Within r2SCAN meta-GGA, Mn2PtBe3 [P63/mmc] is found to have a ΔHf of -0.47 eV atom⁻¹.

Within HSE06 hybrid DFT, Rb4ScCr2F12 [I41md] is found to have a ΔHf of -3.21 eV atom⁻¹.

Sb2OCl8 [P-1] was studied in r2SCAN+D3, where its ΔHf equals -0.85 eV atom⁻¹.

ilmenite-type NiMnO3 was studied in r2SCAN+U+rVV10, where its ΔHf equals -1.66 eV atom⁻¹.